{"compound": "monoclinic Al₅InAs₆", "space_group": "No. 5", "method": "DFT-HSE06", "remark": "doubtful", "CBM effective mass [mₑ]": 0.32}
{"compound": "Ba2S5O", "space_group": "C2", "method": "DFT-PBEsol", "remark": "doubtful: two programs disagree under PBEsol", "CBM effective mass [mₑ]": 0.94}
{"compound": "orthorhombic GaMg₂PN₄", "space_group": "No. 31", "method": "MGGAC", "CBM effective mass [mₑ]": 0.33}
{"compound": "monoclinic SnTiHf₂S₈", "space_group": "No. 12", "system": "2D sheet, 1 layer", "method": "optB88-vdW", "CBM effective mass [mₑ]": 0.37}
{"compound": "monoclinic TiGeTe₆", "space_group": "No. 12", "method": "rVV10", "remark": "doubtful: the gap is so narrow that the bands may be inverted", "CBM effective mass [mₑ]": 0.13}
{"compound": "AgHg3BiO6", "space_group": "R-3c", "method": "DFT-r2SCAN", "CBM effective mass [mₑ]": 0.58}
{"compound": "LuScS2Br2", "space_group": "Pmm2", "system": "sheet, 2 layers", "method": "optB88-vdW", "CBM effective mass [mₑ]": 1.12}
{"compound": "triclinic Cd₂SiGeP₃As", "space_group": "No. 1", "method": "DFT-PBEsol", "remark": "doubtful", "CBM effective mass [mₑ]": 0.10}
{"compound": "matlockite-type BiOCl", "system": "2D sheet, 1 layer", "method": "rev-vdW-DF2", "CBM effective mass [mₑ]": 0.28}
{"compound": "monoclinic AgNCO", "space_group": "No. 11", "system": "2D sheet, 2 layers", "method": "r²SCAN+D3(BJ)", "CBM effective mass [mₑ]": 1.28}
{"compound": "monoclinic PdSeO₃", "space_group": "No. 12", "system": "2D sheet, 2 layers", "method": "r²SCAN+rVV10", "CBM effective mass [mₑ]": 1.06}
{"compound": "Ca3CdO2S2", "space_group": "Pmm2", "method": "MVS", "CBM effective mass [mₑ]": 0.34}